Calculated properties

- Ca2RhO4 (space group I4/mmm): WC density of states within about 0.2 eV of the Fermi level 0.422 states/eV per atom, spin polarisation near the Fermi level -34.41 %, largest spin moment on one atom 0.609 μB
- Nb₃S₆W (space group R3, No. 146): DFT (r2SCAN) (remark: doubtful: the average over energy may be far from the value at the Fermi level itself, and can even change the other way) density of states within about 0.2 eV of the Fermi level 0.607 states/eV per atom
- Au₅BiSn₄ (space group P3m1, No. 156): DFT-PBEsol density of states within about 0.2 eV of the Fermi level 0.370 states/eV per atom
- OPtTi₃ (space group Pm3̄m, No. 221): DFT (r2SCAN) density of states within about 0.2 eV of the Fermi level 0.663 states/eV per atom, spin polarisation near the Fermi level 48.60 %, largest spin moment on one atom 0.338 μB
- L12 Rh₃Ti: SCAN (remark: doubtful: the k-mesh, or the interpolation on it, may be too coarse) density of states within about 0.2 eV of the Fermi level 0.845 states/eV per atom
- Cr₈Ta (space group I4/mmm, No. 139): DFT-PBEsol density of states within about 0.2 eV of the Fermi level 0.626 states/eV per atom
- N₃NbTaTi (space group P3m1, No. 156): DFT (r2SCAN) density of states within about 0.2 eV of the Fermi level 0.429 states/eV per atom
- GeMgZn (space group P6₃/mmc, No. 194): DFT (r2SCAN) density of states within about 0.2 eV of the Fermi level 0.117 states/eV per atom
- Al₄NbRu₅ (space group P4/mmm, No. 123), under 6 GPa: DFT-PBEsol density of states within about 0.2 eV of the Fermi level 0.609 states/eV per atom
- Fe₇Hf₂ (space group C2/m, No. 12), strained +2.25% in shear between [100] and [010]: DFT-PBEsol density of states within about 0.2 eV of the Fermi level 0.988 states/eV per atom, spin polarisation near the Fermi level -21.22 %, largest spin moment on one atom 2.113 μB, energy relative to the unstrained cell 1.170 meV/atom, shear stress 1.293 GPa
- Zr2Ti2IrCu (space group P4/mmm): WC density of states within about 0.2 eV of the Fermi level 0.604 states/eV per atom
- ε1-Cu3Ge (space group Pmmn), +0.8% uniaxial strain along [010]: DFT-PBEsol density of states within about 0.2 eV of the Fermi level 0.273 states/eV per atom, energy relative to the unstrained cell 0.129 meV/atom, uniaxial stress, positive in tension 0.783 GPa
- LiScHfCoCu2Al3 (space group Pm): BEEF-vdW density of states within about 0.2 eV of the Fermi level 0.645 states/eV per atom
- Mg₃Sn₅ (space group Pmmm, No. 47), with the lattice vectors of In₃Sn₅: DFT (r2SCAN) (remark: doubtful) density of states within about 0.2 eV of the Fermi level 0.421 states/eV per atom
- PuPd (space group Pnma): PBEsol+SOC density of states within about 0.2 eV of the Fermi level 3.071 states/eV per atom, largest spin moment on one atom 4.783 μB, largest orbital moment on one atom, in size 2.788 μB
- CoNiTi₂ (space group I4/mmm, No. 139): DFT-PBEsol density of states within about 0.2 eV of the Fermi level 1.300 states/eV per atom
- A15 Mo3Al (space group Pm-3n): SG4 density of states within about 0.2 eV of the Fermi level 0.442 states/eV per atom
- Rh3Pt4 (space group Immm), +1.2% uniaxial strain along [001]: DFT (r2SCAN) density of states within about 0.2 eV of the Fermi level 1.733 states/eV per atom, energy relative to the unstrained cell 1.696 meV/atom, uniaxial stress, positive in tension 2.858 GPa
- BaBiF₆ (space group C2/m, No. 12), with the lattice vectors of CaBiF₆: rev-vdW-DF2 density of states within about 0.2 eV of the Fermi level 0.532 states/eV per atom
- GeMn₃Ta₂ (space group R3̄m, No. 166), ↑↑ spin arrangement: AM05 density of states within about 0.2 eV of the Fermi level 0.960 states/eV per atom, spin polarisation near the Fermi level 57.66 %, largest spin moment on one atom 1.060 μB
- AgClMg₂O₆ (space group R3, No. 146): DFT (r2SCAN) density of states within about 0.2 eV of the Fermi level 0.934 states/eV per atom
- FePd₇ (space group Fm3̄m, No. 225), +0.75% (110) biaxial strain: hybrid DFT (HSE06) density of states within about 0.2 eV of the Fermi level 0.466 states/eV per atom, spin polarisation near the Fermi level -63.00 %, largest spin moment on one atom 3.828 μB
- AgMg₂Sc (space group I4/mmm, No. 139): DFT-PBEsol density of states within about 0.2 eV of the Fermi level 0.535 states/eV per atom
- Ba2CoMoO6 (space group Fm-3m): DFT-PBEsol density of states within about 0.2 eV of the Fermi level 0.434 states/eV per atom, spin polarisation near the Fermi level -98.94 %, shear modulus (Hill average) 66.44 GPa, Young's modulus (Hill average) 173.8 GPa, elastic constant C11 208.6 GPa, elastic constant C12 122.5 GPa